According to optB88-vdW, the (0001) surface of FeCo4 (R-3m) (4.0 Å film) has a work function φ of 4.39 eV.
At the LDA level, orthorhombic MgPb2SSe2(010) surface (Imm2) (5.9 Å thick layer) shows an EA of 3.62 eV.
According to PET-OMAD-S (machine-learned potential), monoclinic InGa3P2As2(010) surface (Cm) (8.0 Å thick layer) has a surface energy of 0.69 J/m².
According to LDA, rhombohedral vanadium boride (VB3) (R-3m) has an electronic density of states near the Fermi level (within about 0.4 eV) of 0.218 states/eV per atom.
According to r2SCAN, Ni substituting for Cu (site 1 of 3) in Sc2Cu4Ga3Al (P-4m2) (1 in 16) has a lattice constant a of 3.888 angstrom, a lattice parameter c of 10.34 angstrom, an average distance from the impurity site to the 4 nearest atoms of 2.353 angstrom and a relative variation of the volume per atom of -0.327 %.
According to HSE06, trigonal Sr-Y-Zn-Ga compound SrYZn2Ga2(11-20) surface (P-3m1) (4.4 Å thick layer) (remark: doubtful) has a work function φ of 3.43 eV.
According to r2SCAN, triclinic In2Al2AsSb3(010) surface (P1) (4.4 Å thick layer) has an ionization energy of 5.27 eV.
According to PBEsol, a (100)-oriented surface of tetragonal scandium palladium arsenide (ScPd7As2) (I4/mmm) (8.0 Å thick layer) has an electronic density of states near the Fermi level (within about 0.2 eV) of 0.410 states/eV per atom.
At the PET-OMat-S (machine-learned potential) level, a Mn-on-Cu substitution (Mn_Cu) in hexagonal Au-Cu compound AuCu3 (P6_3/mmc) (sublattice concentration 1/18) shows a ΔE_sub of 0.12 eV.
At the PBEsol level, a (11-20)-cut slab of Zr-Au-Ga compound ZrAuGa (roughly 9 Å in thickness, outermost Au sites occupied by Ag) shows an average nearest-neighbor distance ⟨d_NN⟩ of 2.645 angstrom, a height difference Δz between the highest and lowest atoms of 6.815 angstrom and a nearest-neighbour separation between a substitutional atom and the host film of 2.559 angstrom.
At the HSE06 level, Li substituting for V (12-fold site) in V3B2 (P4/mbm) (1 in 18) shows an electronic density of states near the Fermi level (within about 0.4 eV) of 0.289 states/eV per atom.
According to GW (G0W0 from PBEsol), a nanosheet of monoclinic Ga2SeS (P2/m) (thickness of 2 layers) has a calculated band-gap energy of 2.99 eV.
According to PBEsol, the (11-20) surface of BaRh2Zn (R-3m) (8.8 Å film) has a calculated band-gap energy of 0.00 eV.
At the HSE06 level, monoclinic Tl5Cl3Br2(010) surface (C2/m) (8.8 Å thick layer) shows an ionization energy of 6.00 eV.
At the SevenNet-0 (machine-learned potential) level, tetragonal SnGeC4Si2 (I-4) shows a second-order elastic constant C44 of 148.1 GPa, an E_mix (ref. SnGe5Si2 and SnC5Si2, both I-4) of -189.5 meV/atom, a polycrystalline Poisson's ratio ν (Hill average) of 0.271, a Vickers hardness predicted by an empirical model of 15.79 GPa, a polycrystalline longitudinal elastic wave velocity v_l of 8.154 km/s and a v_t (polycrystal) of 4.572 km/s.
According to r²SCAN+SOC, a F-on-C substitution (F_C) in hexagonal HfZrCS (P-6m2) (sublattice concentration 1/8) has an electronic density of states near the Fermi level (within about 0.4 eV) of 0.286 states/eV per atom.
At the HSE06 level, trigonal Li2ZrF6(11-20) surface (10.0 Å thick layer) shows a surface energy of 0.68 J/m².
According to HSE03, B19 MoRh(100) surface (13.1 Å thick layer) has a calculated band-gap energy of 0.00 eV. Measurements on bulk MoRh (phase not stated) find a band gap of 0 eV (a metal, no gap).
According to r2SCAN, Bi substituting for Mn in MnAl (Pm-3m) (1 in 16) has a lattice constant a of 3.071 angstrom, an average distance from the impurity site to the 8 nearest atoms of 2.838 angstrom and a relative variation of the volume per atom of 3.987 %.
According to r²SCAN+D3(BJ), a sheet of WMoS4 (Cmm2) (4 layers) has an ionization energy of 5.43 eV.
According to PBEsol, NbMoCo5Al (Amm2) has a calculated band-gap energy of 0.00 eV.
According to WC, cubic scandium aluminum gallium oxide (Sc6AlGaO) (F-43m) has a calculated band-gap energy of 0.00 eV.
At the HSE06 level, cubic Yb-Hg compound YbHg(110) surface (Pm-3m) (7.8 Å thick layer) shows a calculated band-gap energy of 0.00 eV.
At the r²SCAN+D3(BJ) level, the neutral Ga vacancy (V_Ga) (site 2 of 2) in rhombohedral Ga2Al2BAs5 (R3m) (40-atom host supercell, chemical potentials taken from the elemental phases) (remark: doubtful: it includes the strain energy of another functional's geometry) shows a formation enthalpy of 3.36 eV.
At the HSE06 level, the neutral Ga vacancy (V_Ga) (site 1 of 3) in tetragonal Sr-Pt-Ga-Sn compound Sr2Pt3Ga4Sn (P-4m2) (30-atom host supercell, chemical potentials taken from the elemental phases) (remark: doubtful: it includes the strain energy of another functional's geometry) shows a formation enthalpy of 1.78 eV.
At the vdW-DF2 level, a Cu-on-Cd substitution (Cu_Cd) (site 3 of 3) in trigonal cadmium mercury telluride (CdHgTe2) (P3m1) (sublattice concentration 1/9) (remark: doubtful: it includes the strain energy of another functional's geometry) shows a ΔE_sub of 1.42 eV.
According to r2SCAN, tetragonal Pt-Ni compound Pt5Ni4(110) surface (I4/mmm) (5.7 Å thick layer) has a surface energy of 2.03 J/m².
At the r²SCAN+rVV10 level, LaFe2Si (R-3m) shows a calculated band-gap energy of 0.00 eV.
At the vdW-DF3-opt2 level, cubic Ta-In compound Ta3In (Pm-3n) shows a V/N of 18.4 Å^3/atom.
At the r2SCAN level, the neutral Ca vacancy (V_Ca) in tetragonal calcium ruthenium cobalt silicide (CaRuCoSi2) (I-4m2) (25-atom supercell) shows an average nearest-neighbor outward relaxation at the defect site of -0.005 angstrom and a largest displacement of a host atom of 0.027 angstrom.
At the HSE06 level, a (010)-oriented surface of orthorhombic zirconium palladium silicide (ZrPd2Si2) (Cmc2_1) (22.4 Å thick layer) shows a work function φ of 4.28 eV.
According to r2SCAN, a neutral Si antisite on the Ir site (Si_Ir) (site 1 of 3) in tetragonal calcium tantalum iridium silicide (Ca2TaIr4Si3) (P-4m2) (30-atom supercell) has an average nearest-neighbor outward relaxation at the defect site of 0.049 angstrom and a largest displacement of a host atom of 0.068 angstrom.